Compound & Space group & Case & Method & Remark & Result \\
\hline
bare silicon (111) in the adatom and rest-atom (2×2) reconstruction & - & Cl atom (bonded to Si of the surface) of reacted MoO2Cl2 (split into ClMoO2 (on Si) and Cl (on Si)), areal coverage of 0.65 per square nanometer & r2SCAN ΔSCF on r2SCAN+rVV10 geometries & not checked against measurements; the real surface's full reconstruction is left out; other products may be lower; less sure, as electrons probably drifted into a level that the hole pulls down & Cl 2p3/2 BE shift (reference: Cl attached to Mo in MoO$_{2}$Cl$_{2}$ vapor) -2.68 eV; screening contribution to the Cl 2p3/2 binding energy shift with respect to Cl bound to Mo in gaseous MoO$_{2}$Cl$_{2}$ -1.81 eV \\
WC & P-6m2 & Be migration by the vacancy mechanism, on W's site, paired with a vacancy of W, rich limits set by the pure elements or spontaneous vacancies, ignoring other compounds & r2SCAN meta-GGA & this method missed its lab check; may not be converged with the cell's size; diffusion in real samples may be far faster & Q with thermal equilibrium vacancies (W-rich limit) 8.79 eV; Q with thermal equilibrium vacancies (C-rich limit) 8.32 eV \\
amorphous indium gallium zinc oxide with an atomic ratio of In:Ga:Zn = 1:4:1 & - & O atom (neighbours Ga at 1.81 Å (which has 4 O), Zn at 1.98 Å (4 O), In at 2.08 Å (5 O)), melt-quench model no. 4, without defects & LAK ΔSCF on r2SCAN geometries & not checked against measurements; a learned potential made the glass & ΔBE(O 1s) relative to the O mean in the defect-free film -0.09 eV \\
OsAl & Pm$\bar{3}$m, #221 & vacancy-mediated migration of Na, Os-site substitutional–vacancy pair, vacancy also on the Os site & optB86b-vdW on r2SCAN geometries & not checked against measurements; an upper bound; activation energies built on it missed their lab check & activation energy for migration in three dimensions 2.87 eV; maximum saddle-point energy of the dopant-moving jumps, with the lowest dopant–vacancy pair as zero 0.80 eV \\
Ge(110):H (1 ML H on the top Ge atoms) after adsorption of 26.5 O per nm² & - & removal of one surface atom as GeO(g), cell area 1.36 nm² & rev-vdW-DF2//r2SCAN+rVV10 & not checked against measurements; a rebuilt layer, which a real surface needn't reach; an upper bound & lowest-energy removal cost among the sites examined, any ligands taken off the surface 2.29 eV \\
cubic Sc$_{2}$O$_{3}$ & Ia$\bar{3}$, #206 & N on the O site next to a Sc-site vacancy, charge +2, on the Sc site with 6 O at 2.08 to 2.16 Å, atom: Sc with 5 O at 2.01 to 2.11 Å, 2.3 Å from the defect & HSE06 ΔSCF on r2SCAN geometries & such values missed their lab check, which had only other elements & Sc 2p XPS chemical shift vs. the equivalent site in the defect-free crystal 0.53 eV; Sc 2p XPS chemical shift vs. the mean of all scandium sites in the defect-free crystal 0.50 eV \\
the aqueous equilibrium [Ti(C5H7O2)(OH)(H2O)3]²⁺ + C5H8O2 ⇌ [Ti(C5H7O2)2(H2O)2]²⁺ + 2 H2O & - & ligand, in any protonation state: acetylacetonate & ωB97M-V/SMD//B3LYP-D4 with 12 explicit outer waters & not checked against measurements, and ωB97M-V/SMD's mean absolute error on binding constants is 2.5 log units & log K at 25 °C -0.6; standard reaction Gibbs energy at 25 °C 3.2 kJ/mol \\
one F atom on free-standing graphene with a four-atom hole (one C and its three neighbours) whose 6 rim atoms each carry one H & - & - & r2SCAN+rVV10 & barely checked against measurements & E$_{b}$ (most stable site, vs. free atom, positive when bound) 3.09 eV; deepest-site binding energy relative to ½ F$_{2}$ (negative if favourable) -2.24 eV; energy relative to an adatom on the pristine sheet, at its deepest site -1.57 eV \\
HfO$_{2}$($\bar{1}$11) (monoclinic phase), bare surface modified by O → S exchange at 5.3 nm⁻² & - & recoil ejection of HfS from the surface, HfS (bridging ligands included) given a 19.02 eV kick normal to and out of the surface, 3 Hf-O, 2 Hf-S and 1 S-Hf bonds to the surface, Hf lying 1.44 Å below the top atom, 1.31 nm² lateral cell, 0 K, one MD run, desorbing fragment = kicked atoms with retained ligands, minus any that broke loose & r2SCAN molecular dynamics & may be off, as the trajectory didn't conserve energy well & decelerating force on the departing fragment at 13.92 fs 5.16 eV/Å; decelerating force on the departing fragment at 25.35 fs 4.85 eV/Å; decelerating force on the departing fragment at 39.99 fs 3.81 eV/Å; decelerating force on the departing fragment at 56.08 fs 3.48 eV/Å; decelerating force on the departing fragment at 72.29 fs 3.42 eV/Å; decelerating force on the departing fragment at 90.06 fs 3.51 eV/Å \\
near-interface carbon interstitial in SiO$_{2}$/4H-SiC(11$\bar{2}$0) & - & 6.3 Å deep in the 4H-SiC at interface 2, +2 charge state bonded to 1 C + 2 Si, -2 charge state bonded to 1 C + 3 Si & TASK & one site in one model; the same calculation in HSE06 missed its lab check & U_eff = E(q+1) + E(q−1) − 2E(q) at q = +1 0.52 eV; U_eff = E(q+1) + E(q−1) − 2E(q) at q = 0 0.69 eV; U_eff = E(q+1) + E(q−1) − 2E(q) at q = -1 0.42 eV \\
monoclinic ZrO2 & P21/c & Hf on Zr's site next to Y on Zr's site, charge +1, spin 1, about C1 symmetry, nucleus: Hf with 7 O at 2.04 to 2.26 Å, part of the defect, 3.83 Å from the atom with the most spin & r2SCAN on HSE06 geometries & - & site spin magnetisation (Voronoi-cell integration) -0.001 electrons \\
clean Si0.25Ge0.75(001)-2×1 & - & band of the Si-H stretch of SiH bonded to two Ge and Si (one mode per cell) at the reacting site after the step SiH3CH3(g) → SiH2CH3* + H* (at the two atoms of one dimer (bare Si and bare Si)), 2.5 nm² cell & rev-vdW-DF2 & not checked against measurements; the product may have lower forms & out-of-plane IR intensity per cell 14 km/mol \\
C on Ga's site with added H near the interface of Al2O3 on cation-terminated In0.5Ga0.5As(001) & - & interface 1 (cation-terminated upper (001) face of In$_{0.5}$Ga$_{0.5}$As under Al$_{2}$O$_{3}$), 2.9 Å into In$_{0.5}$Ga$_{0.5}$As & r2SCAN meta-GGA & one site in one model; includes a wider rearrangement of the stack; the defect moves or rebonds away from this site; not checked against measurements & E$_{bind}$ of H (isolated-atom reference, positive = stable against loss of the atom), same charge 0 with and without the atom 3.87 eV; E$_{bind}$ of H (isolated-atom reference, positive = stable against loss of the atom), same charge -1 with and without the atom 2.92 eV; hydrogen binding energy referenced to the free atom (Fermi energy at the In$_{0.5}$Ga$_{0.5}$As valence-band maximum, positive if favourable) 3.34 eV; energy released on binding a free H atom with the Fermi level in the middle of the In$_{0.5}$Ga$_{0.5}$As band gap 3.43 eV; E$_{b}$ vs. free H atom (E$_{F}$ = E$_{c}$ of In$_{0.5}$Ga$_{0.5}$As, > 0 if bound) 3.53 eV \\
(001)-oriented polar orthorhombic HfO$_{2}$ (space group Pca2_1) between short-circuited (110)-oriented molybdenum electrodes & - & 8 cation planes thick, bcc Mo strained to fit the film, abrupt single-domain model, polarization counted from cubic fluorite, with 1/2 O removed and 1/2 N added for each outermost cation at its top interface & PBEsol with a finer k-mesh on r2SCAN+rVV10 geometries & not checked against measurements & energy asymmetry between the polar states, E(P$_{up}$) − E(P$_{down}$) -0.01 J/m^2 \\
Re & P6$_{3}$/mmc, #194 & freestanding (10$\bar{1}$1) thin film (t = 0.63 nm), 6-atomic-layer slab, Re termination on both sides, each cut 0.35 Å above the adjacent layer, 300 K, current ∥ [11$\bar{2}$$\bar{3}$] & r2SCAN meta-GGA & not checked against measurements & ballistic electrical conductance per unit width with a rigid -0.2 eV shift of the Fermi level 7.86 G₀/nm; ballistic electrical conductance per unit width with a rigid -0.1 eV shift of the Fermi level 6.89 G₀/nm; ballistic electrical conductance per unit width with a rigid +0.1 eV shift of the Fermi level 6.65 G₀/nm; ballistic electrical conductance per unit width with a rigid +0.2 eV shift of the Fermi level 7.91 G₀/nm \\
Sr-doped polar orthorhombic Hf$_{0.5}$Zr$_{0.5}$O$_{2}$ (Pca2₁) with Sr on 3.12% of cation sites and charge-compensating vacancies on 1.56% of O sites & - & ε = +1% (biaxial), (001) film, Zr$_{16}$Hf$_{15}$SrO$_{63}$ SQS supercell, uniform P reversal along the tetragonal-mediated path & r2SCAN+rVV10 & not checked against measurements & polarization switching barrier 56.4 meV per formula unit; energy of the polarization-reversed state with respect to the starting state, for a fixed dopant arrangement 26.1 meV per formula unit; switched charge density along c divided by two (P$_{s}$) 45.3 μC/cm2 \\
heavily manganese-doped 4H-SiC (P6_3mc) with 1.56% silicon-site substitution (7.6×10²⁰ cm⁻³) & - & ordered neutral k-site dopants, 4 C neighbors, undoped-host lattice (r2SCAN), site sym. 3m, w/o SOC & LAK on r2SCAN geometries & not checked against measurements; another form is close in energy, and other methods may prefer it & ΔE on doping, lowest split VBM level (majority spin) -0.078 eV; spectral weight of the lowest level of the split valence band edge (majority spin) 88 %; doping-induced valence-band-edge shift ΔE$_{v}$ for the second-lowest split component (majority spin) 1.393 eV; spectral weight of the second-lowest-energy component of the split valence band maximum in the majority-spin channel 8 % \\
bixbyite In$_{2}$O$_{3}$ & - & Si on the In site next to Si on the In site, charge +2, C1 symmetry, local vibrational mode: the 6th highest of 8 found about its light atoms & r2SCAN meta-GGA & further local modes may be missing & fractional contribution to the mode's kinetic energy from the defect silicon atom whose nearest oxygen neighbour is closer 0.44; mode kinetic energy fraction on O at 1.70 Å from the defect Si atom (higher value of 2 such neighbors) 0.30; fraction of the mode's kinetic energy on an O atom 1.70 Å from the defect's Si (smaller fraction of 2 such atoms) 0.10; squared amplitude of the normalised mass-weighted eigenvector on one O atom at a distance of 1.69 Å from the defect Si 0.03; angle of the motion from a ⟨110⟩ direction for the defect's Si with the shorter distance to its nearest O 16 degrees \\
Mo & Im$\bar{3}$m, #229 & interstitial O-O pair, 108-site supercell, 3.87 Å apart, sharing 1 host neighbour, one O beside 4 Mo, one O beside 5 Mo & PBEsol on rescaled r2SCAN geometries & not checked against measurements; the interaction reaches far, so further shells and periodic images may matter & binding energy E$_{b}$ (positive values indicate an attractive interaction) 0.386 eV \\
4H-SiC & P6$_{3}$mc, #186 & C antisite on the Si site next to Sc on the Si site, 4H phase, S = 1/2 center at the Si h site and Si k site, net charge 0 e, local symmetry close to Cs & DD-PBE0 on HSE06 geometries & - & spin population summed over all C atoms 0.94 electrons; spin population summed over all Sc atoms 0.01 electrons; spin population summed over all Si atoms 0.05 electrons \\
amorphous indium gallium oxide with an atomic In:Ga ratio of 3:1 & - & O atom (bonded to 2 In and 1 Ga; 2.94 Å from the defect) at an O vacancy holding one H (charge +1; as H on metal; the missing O was bonded to 3 In and 1 Ga; nearest metals In at 2.1 Å, In at 2.1 Å, Ga at 2.4 Å, In at 2.6 Å and In at 3.6 Å) & HSE06 on r2SCAN geometries & such values missed their lab check; a learned potential made the glass & ¹⁷O quadrupolar coupling constant C_Q 4.84 MHz \\
clean (110) face of InP & - & neutral Cd atom on In's site, surface supercell of 1.47 nm² & rev-vdW-DF2//r2SCAN+rVV10 & r2SCAN+rVV10 missed its lab check & segregation energy from the sixth atomic layer to the top atomic layer, negative if favourable -0.14 eV; ΔE$_{seg}$(L6→L2), negative for favourable segregation 0.01 eV; segregation energy, 6th atomic layer → 3rd atomic layer (negative = favourable) -0.01 eV; ΔE(6→4), negative when favorable 0.00 eV \\
reaction Pt(CH3)3Cp(g) + 71/4 O3(g) → Pt(s) + 8 CO2(g) + 21/4 H2(g) + 71/4 O2(g) + 7/4 H2O(g) & - & - & ωB97M-V with measured sublimation enthalpies & this method missed its lab check & reaction enthalpy at 298 K -72.38 eV \\
GaN & - & Mn on the Ga site next to Zn on the Ga site, charge 0, spin 3/2, about Cs symmetry, nucleus: Ga with 4 N at 1.93 to 1.97 Å, 3.17 Å from the atom with the most spin, mean of 2 alike & r2SCAN on HSE06 geometries & - & C$_{Q}$(⁶⁹Ga) 10.6 MHz; site spin magnetisation (Voronoi-cell integration) 0.014 electrons \\